First-principles data

crystal, symmetry, functional, volume [Å³ per atom]
GeSeS₃, No. 63, r2SCAN+rVV10, 26.1